Calculated properties

## BaCuZn4 in C2/m, No. 12
r²SCAN results
hyperbolic bandwidth: 0.00 eV
average interband dielectric loss factor ε″ over the 800–2500 nm band: 39

## Rb2PdC2 in P-3m1, No. 164
r²SCAN results
first-neighbor distance r(C–C): 1.26 Å
shortest Pd–C bond length: 2.00 Å
shortest Rb–C bond length: 3.15 Å

## CsSrMoF6 in Imma, No. 74
r²SCAN+U shifted to the HSE06 gap results
threshold energy for direct absorption of 1 per micrometer: 6.55 eV
computed absorption edge offset above Eg: 2.87 eV
threshold energy for direct absorption of 10 per micrometer: 7.73 eV
direct optical absorption coefficient α at λ = 589 nm: 0.00 per μm
ideal solar cell efficiency for a 0.5 μm thick absorber with direct absorption only: 0.0 %

## Ba5Co4MnO14 in P21
r²SCAN+U results
conduction-band effective mass along b: 5.7 mₑ
effective electron mass in the a direction: 6.8 mₑ

## Ba2TaWO6 in Fm-3m
r²SCAN+U results
energy above hull (E_hull): 33 meV atom⁻¹
ρ: 8.77 g/cm3

## CuGaAl2 in P4/mmm
r²SCAN results
E_form: -0.1 eV atom⁻¹

## Ba5(AsO4)3S in P21/m, No. 11
r²SCAN results
V/N: 18 A^3/atom

## MgRuSn4 in I4/mcm
r²SCAN results
absorption cross section per unit volume of a small sphere in water from 400 to 700 nm: 9.0 μm²/μm³
absorption cross section per unit volume of a small sphere in water from 700 to 1350 nm: 2.0 μm²/μm³